DFT results

Formula	Case	Method	Remark	Stable charge with the Fermi level at the VBM of bixbyite In2O3 [e]	Stable charge with the Fermi level at the CBM of bixbyite In2O3 [e]
an O vacancy with added 2 H near the interface of amorphous Al2O3 on bixbyite In2O3(001)	1.9 Å into the amorphous Al2O3 from interface 1	HISS	one site in one model; shallow levels aren't counted; the passivant doesn't stay bonded at the defect; includes a wider rearrangement of the stack	4	2